Simulation summary

1. amorphous InGaZnO4 with a low mass density of 4.75 g cm⁻³, Ga atom (bonded to 5 O; 3.08 Å from the defect) at an O vacancy holding one H (charge -1; as H on metal; the missing O was bonded to 2 In and 1 Zn; nearest metals In at 1.4 Å, In at 2.4 Å, Zn at 2.6 Å, Ga at 3.1 Å and In at 3.7 Å): HSE06 on r2SCAN geometries (remark: such values missed their lab check; a learned potential made the glass; metals trap two of the electrons, and in HSE06 such forms are almost never as stable as charge +1) ⁷¹Ga QCC (C_Q) -17.7 MHz